At the DFT-r2SCAN level, the (1 0 0) surface of MoSi2-type AlAu₂ (film thickness 10.0 Å) shows a N(E) within ~0.2 eV of EF of 0.314 states/eV per atom.